First-principles data

- AgCo<sub>4</sub> (I4/m, No. 87), with the lattice vectors of IrCo<sub>4</sub>: TASK magnetic moment per atom 1.46 Bohr magnetons per atom